First-principles data

Calculations on a B-on-Si substitution neighboring a Be-on-Si substitution in 4H-silicon carbide (4H polytype, charge 0, spin 1/2, on the hexagonal site of Si and the hexagonal site of Si, about C1 symmetry, nucleus: B with 4 C at 1.60 to 1.91 Å, part of the defect, 3.54 Å from the atom with the most spin) with DFT-HSE06 (remark: the cell is far too small for this state; in a test radical the isotropic part was over 25% off the all-electron value) yield a smallest-magnitude ¹¹B A-tensor principal component of -2.11 MHz, a boron-11 HFC principal value (second largest in magnitude) of -3.51 MHz, a largest-magnitude principal value of the ¹¹B hyperfine tensor of -3.67 MHz and a part of the ¹¹B hyperfine constant a$_{iso}$ due to core-electron spin polarization of -0.48 MHz. With DFT-HSE06, we obtain for a B-on-Al substitution neighboring a Li-on-Al substitution in wurtzite aluminum nitride (charge 0, spin 1, about C1 symmetry, nucleus: B with 4 N at 1.61 to 1.66 Å, part of the defect, 1.61 Å from the atom with the most spin) (remark: in a test radical the isotropic part was over 25% off the all-electron value) a smallest-magnitude ¹¹B A-tensor principal component of -9.06 MHz, a boron-11 HFC principal value (second largest in magnitude) of -12.1 MHz, a largest-magnitude principal value of the ¹¹B hyperfine tensor of -13.2 MHz and a part of the ¹¹B hyperfine constant a$_{iso}$ due to core-electron spin polarization of 0.95 MHz. With DFT-HSE06, we obtain for B on Si's site next to Y on Hf's site in HfSiO4 (I41/amd) (charge -1, spin 1/2, about Cs symmetry, nucleus: B with 4 O at 1.46 to 1.49 Å, part of the defect, 1.48 Å from the atom with the most spin) (remark: in a test radical the isotropic part was over 25% off the all-electron value) a smallest-magnitude ¹¹B A-tensor principal component of -16.7 MHz, a boron-11 HFC principal value (second largest in magnitude) of -19.2 MHz, a largest-magnitude principal value of the ¹¹B hyperfine tensor of -26.8 MHz and a part of the ¹¹B hyperfine constant a$_{iso}$ due to core-electron spin polarization of 1.27 MHz. Calculations on an Al-on-B substitution neighboring a C-on-B substitution in hexagonal boron nitride (at the measured lattice, charge 0, spin 1/2, about C1 symmetry, nucleus: B with 3 N at 1.41 to 1.49 Å, 2.58 Å from the atom with the most spin) with DFT-HSE06 (remark: in a test radical the isotropic part was over 25% off the all-electron value) yield a smallest-magnitude ¹¹B A-tensor principal component of -0.43 MHz, a boron-11 HFC principal value (second largest in magnitude) of 1.54 MHz, a largest-magnitude principal value of the ¹¹B hyperfine tensor of 7.95 MHz and a part of the ¹¹B hyperfine constant a$_{iso}$ due to core-electron spin polarization of -4.12 MHz.